Q: What does PET-OMat-S (machine-learned potential) give for L11 PtCu (space group R-3m) (+2% uniaxial strain along [0001], other dimensions held)?
A: The energy difference ΔE with respect to the unstrained lattice is 4.810 meV/atom and the uniaxial stress (+ tensile, − compressive) is 5.450 GPa.

Q: What does LDA give for CaMgGeSe3 (space group P-6, #174) (remark: doubtful: it includes the strain energy of another functional's geometry)?
A: The formation enthalpy is -0.89 eV per atom.

Task: estimate the PET-OMat-S (machine-learned potential) result for a nanosheet of moly disulfide (+0.75% uniaxial strain along the shortest lattice vector).
Answer: energy difference ΔE with respect to the unstrained lattice 0.576 meV/atom and uniaxial stress (tension positive) 0.836 N/m

Task: estimate the r²SCAN result for wolframite-type scandium orthotantalate (uniaxially strained by +3% along [001]).
Answer: maximum first-shell bond length around oxygen 2.163 Å and mean lateral strain ε_lat -0.882 %

Task: estimate the r²SCAN result for SnGe (space group P2/c, #13).
Answer: minimum nearest-neighbour distance for Sn 2.845 Å

Task: estimate the LDA result for Li2SeO3 (space group Cc) (remark: doubtful).
Answer: lattice angle β of the conventional cell 112.4 °

Q: What does HSE give for rock salt neodymium monotelluride?
A: The magnetization M is 1.64 μB per atom.

Q: What does LDA give for a nanosheet of zirconium disulphide (+0.75% uniaxial strain along the shortest lattice vector)?
A: The min. optical phonon freq. at Γ (imag. as negative) is 164.4 cm-1.

Q: What does GGA-PBEsol give for Ge5SiN8 (space group R-3m)?
A: The computed band gap is 2.13 eV.

Task: estimate the LDA result for Fe3CoPtNi (space group P4mm, #99).
Answer: volume per atom 11.5 Å³/atom

Q: What does PET-MAD-S 1.6 (machine-learned potential) give for a nanosheet of MoSTe (in-plane strain: +3%, biaxial) (remark: without LO-TO splitting)?
A: The highest optical phonon frequency at Γ is 375 cm-1.

Q: What does r²SCAN give for Rh2Ni3Al10 (space group P4/mmm, #123) (biaxial ε_∥ = +4.5%, (001) plane)?
A: The density of states N(E) averaged over approximately E_F ± 0.4 eV is 0.362 states/eV per atom.

Q: What does GGA-PBE give for A15 Ti3Hg (space group Pm-3n)?
A: The density of states N(E) averaged over approximately E_F ± 0.2 eV is 0.874 states/eV per atom.

Q: What does GGA-PBE give for TaReSe3Te (space group P3m1, #156) (6 GPa)?
A: The magnetization M is 0.00 μB per atom.

Q: What does CHGNet 0.3.0 (machine-learned potential) give for Cd2MnO4 (space group Fmmm, #69)?
A: The volume per atom is 11.9 Å³/atom.

Task: estimate the GGA-PBE result for InScO3 (space group R3c).
Answer: computed band gap 2.69 eV

Task: estimate the SevenNet-0 (machine-learned potential) result for Lu4PO4Cl (space group C2/m) (remark: without LO-TO splitting).
Answer: highest optical phonon frequency at Γ 556 cm-1

Q: What does PBE+D3(BJ) give for WNbS2Se2 (space group P3m1, #156) (biaxial ε_∥ = +3%, (0001) plane)?
A: The density of states N(E) averaged over approximately E_F ± 0.2 eV is 0.498 states/eV per atom, the energy difference ΔE with respect to the unstrained lattice is 23.60 meV/atom and the mean in-plane normal stress in the tension-positive convention is 6.423 GPa.

Q: What does PET-OMAD-S (machine-learned potential) give for YIn4N5 (space group I4/m, #87)?
A: The second-order elastic constant C44 is 105.2 GPa, the isotropic Poisson ratio (VRH) is 0.253, the polycrystalline P-wave velocity is 6.000 km s⁻¹, the transverse acoustic velocity v_T in polycrystalline form is 3.452 km s⁻¹ and the elastic Debye temperature θ_D is 486.1 K.

Q: What does rev-vdW-DF2 give for SnCdS2 (space group P4mm, #99) (1.5 GPa)?
A: The Fermi-surface average of v_F is 3.889 10⁵ m/s.

Task: estimate the GGA-PBE result for CoPtGe3 (space group Pnma, #62).
Answer: formation enthalpy -0.22 eV per atom

Q: What does r²SCAN give for SrSi6N8 (space group Imm2) (-4.5% uniaxial strain along [001])?
A: The effective mass of electrons is 1.68 m_e.

Task: estimate the GGA-PBE result for AlB3P4 (space group P-43m, #215).
Answer: volume per atom 13.9 Å³/atom

Q: What does PET-MAD-S 1.6 (machine-learned potential) give for Sn5Ge3Si2 (space group Cm, #8)?
A: The formation enthalpy is 0.08 eV per atom.

Task: estimate the PBE+D3(BJ) result for Al5P4As (space group I-4, #82).
Answer: computed E_g (direct) 1.931 eV

Q: What does GGA-PBE give for a nanosheet of WZrTe4?
A: The formation enthalpy is -0.36 eV per atom.

Task: estimate the PET-MAD-S 1.6 (machine-learned potential) result for GeSi5N8 (space group Pm, #6) (uniaxially strained by +3% along [010]).
Answer: min. optical phonon freq. at Γ (imag. as negative) 150.9 cm-1

Q: What does WC give for NbZrTiO6 (space group P3m1, #156)?
A: The magnetization M is 0.11 μB per atom.

Task: estimate the LDA result for Cs2ZrBrI5 (space group I4mm, #107) (remark: without LO-TO splitting).
Answer: highest optical phonon frequency at Γ 220 cm-1

Task: estimate the GGA-PBEsol result for TaWN2 (space group Amm2, #38).
Answer: density of states N(E) averaged over approximately E_F ± 0.4 eV 0.375 states/eV per atom

Q: What does GGA-PBE give for Na4Cd2CS2 (space group P4/mmm)?
A: The density of states N(E) averaged over approximately E_F ± 0.2 eV is 0.400 states/eV per atom.

Q: What does optB88-vdW give for TaNbP2 (space group P-6m2, #187) (remark: doubtful)?
A: The Fermi-surface average of v_F is 2.890 10⁵ m/s.